Crystal; Symmetry; System; Functional; Remark; Magnetization M [μB per atom]
cotunnite-type MnF2; Pnma, orthorhombic; -; r2SCAN; not the ground state; 1.67
MnCuGa(11-20); P-6m2, hexagonal; 6.1 Å film; AM05; -; 1.12